First-principles data

amorphous InGaZnO4, reaction In-O + H2O → In-OH + H-O of one molecule with one In-O bond, at one 2.09 Å bond picked as typical, with the attacked In bonded to 5 O, and the leaving O to 1 Ga, 1 Zn and 1 In at angles of 102° and 137° to the bond by rev-vdW-DF2 on r2SCAN+rVV10 geometries (remark: the same calculation in r2SCAN+rVV10 missed its lab check on reaction energies; a learned potential made the glass; other bonds change too; the search is unsure in glasses with a metal; the attacked bond doesn't fully break; the search may have missed a lower form) → ΔE_r with respect to the isolated gas molecule and the empty glass host (exothermic if < 0) 1.30 eV
clean (010) face of orthorhombic NiSi (Pnma, shortest axis b), surface Si atom (bonded to 4 Ni and Si, and to N and Si of the adsorbate; 0.1 Å above the adsorbate-free surface's top heavy atom) beside intact adsorbed SiH3(NiPr2), adsorbate coverage of 0.89 per nm² by r2SCAN on r2SCAN+rVV10 geometries (remark: the thin slab distorts; the surface is metastable, as it has a lower form) → ground-state q_Bader(Si) 0.61 e, Bader charge on core-ionised Si, counting the hole's positive charge -0.13 e
reaction Ru(tmm)(CO)* → Ru(CO)* + tmm* on Ru/Si-terminated CsCl-type RuSi(110), tmm: trimethylenemethane by rev-vdW-DF2 (remark: this method missed its lab check; the barrier may be too low, as DFT didn't follow the whole path; DFT didn't follow the whole path) → E_TS − E_IS, with the adsorbed reactant as initial state 1.80 eV
polar orthorhombic (Pca21) Hf0.5Zr0.5O2 with Be on 6.25% of the cation sites and compensating vacancies on 3.12% of the O sites, stress-free, one quasi-random Hf15Zr15Be2O62 cell, single domain, axis 1 the long one and 3 along the polarization as counted from fluorite by hybrid DFT (HSE06) (remark: not checked against measurements) → e33 -0.56 C/m2, e31 -1.18 C/m2, e32 -0.94 C/m2, e15 -0.07 C/m2, e24 0.64 C/m2